Simulation summary

thermal ALD of Rh on Rh(111) using Rh(hfac)(CO)2 followed by N2H4 (doses: 10 Pa for 2 s then 100 Pa for 10 s, with 5 s purges, hfac: hexafluoroacetylacetonate) was studied in a mean-field microkinetic model on rev-vdW-DF2 (worse than guessing on published processes) (remark: this model missed its lab check; the model has no sink for the precursor's carbon, so any that stays limits growth; no growth of Rh, with solid C favoured; that may be false, as this functional puts deposition too far uphill; may be a numerical spike; a gap in growth may be false, as a full layer can jam in the model), where its net Rh GPC at 200 °C equals 0.042 atoms/nm².